Calculated properties

crystal	symmetry	case	method	remark	result	experiment
ordered SnHgS0.5Se0.5Te	R3m, #160	-	GGA-PBEsol	-	density of states within about 0.2 eV of the Fermi energy 0.239 states/eV per atom	-
Ga$_4$AlP$_3$As$_2$	Imm2, No. 44	-	r²SCAN	doubtful	effective mass of electrons 0.33 m_e	-
In$_2$Sc$_3$GaN$_6$	Pm, No. 6	-	r²SCAN	-	directionally averaged hole effective mass (harmonic mean) 0.481 m_e	-
BiSF	P6$_3$mc, No. 186	-	rev-vdW-DF2	-	modulus of rigidity (Hill average) 16.80 GPa; E$_{VRH}$ 45.60 GPa; energy difference ΔE with respect to the Pnma phase 50.11 meV atom⁻¹; Poisson's ratio (Voigt–Reuss–Hill average) 0.357; speed of sound (longitudinal, polycrystalline) 3.377 km/s	-
Rb2MgHgF6	Fm-3m	-	r²SCAN	-	modulus of rigidity (Hill average) 27.06 GPa; E$_{VRH}$ 71.83 GPa; elastic stiffness coefficient c$_{11}$ 115.0 GPa; elastic stiffness coefficient c$_{12}$ 46.55 GPa; elastic stiffness coefficient c$_{44}$ 23.10 GPa	-
Hg$_2$Cd$_6$S$_7$Se	P3m1, No. 156	under biaxial strain of -1% in the (11$\bar{2}$0) plane	r²SCAN	-	volume 25.8 Å3/atom	-
InAlPSb	P$\bar{4}$m2, No. 115	-	PET-MAD-S 1.6 (machine-learned potential)	-	lowest Γ-point phonon frequency excluding acoustic modes (imaginary reported as negative) 44.61 cm-1	-
uranium diantimonide (USb$_2$)	P4/nmm, No. 129	-	TASK	not the ground state	density of states within about 0.2 eV of the Fermi energy 1.222 states/eV per atom; spin polarisation of the electronic states near the Fermi level 77.57 %; maximum atom-resolved spin moment 2.157 μ_B	ordered moment 1.9 μB (ZrSiS type, for U)
C7H5Br2NO2	P-1	at 3 GPa	PBEsol+D3	doubtful	effective mass of electrons 5.64 m_e	-
Nb$_3$Si$_5$C$_6$Ge$_2$	P3m1, No. 156	-	HSE	doubtful: it includes the strain energy of another functional's geometry	formation energy from the elements 0.08 eV atom⁻¹	-
zinc-blende magnesium selenide	F$\bar{4}$3m, No. 216	-	PET-OMat-S (machine-learned potential)	-	volume 27.0 Å3/atom	-
SeO$_2$Br$_2$	P4/mmm, No. 123	-	mBEEF	-	formation energy from the elements -0.02 eV atom⁻¹	-
TaCu$_6$Ni$_2$	C2/m, No. 12	-	r²SCAN	-	theoretical electronic band gap 0.00 eV	-
Tl4Ga4SeSTe6	Pm	-	DFT-LDA	-	density of states within about 0.4 eV of the Fermi energy 0.327 states/eV per atom	-
Sb$_4$S$_2$TeSeCl$_4$	Cm, No. 8	-	GLLB-SC	-	directionally averaged hole effective mass (harmonic mean) 1.488 m_e	-
Sc4PSeS2	P2/m	-	PET-OMat-S (machine-learned potential)	-	volume 18.8 Å3/atom	-